crystal & symmetry & system & method & result \\
\hline
wurtzite zinc monoxide & No. 186 & Ag$_{Zn}$-Li$_{i}$, charge +1, spin 1/2, about Cs symmetry, nucleus: O with 3 Zn at 1.95 to 1.99 Å and 1 Ag at 2.03 Å, 2.03 Å from the atom with the most spin & r2SCAN on HSE06 geometries & oxygen-17 quadrupole coupling constant (QCC) -2.32 MHz; Voronoi atomic spin population ρ 0.160 electrons \\
INT1 for aqueous HF/H$_{3}$O⁺-mediated Si–Ge cleavage in Si(OH)$_{3}$–GeH$_{3}$ (SiGe cluster model) & - & 3 further explicit waters, etchant at 1 mol/L, its parts already together, associative path; at this point: adduct & B3LYP-D4/C-PCM & Si–Ge(leaving group) distance 2.395 angstrom; silicon–fluorine distance in the new bond 1.738 angstrom; new bond–leaving group bond angle 89 degrees \\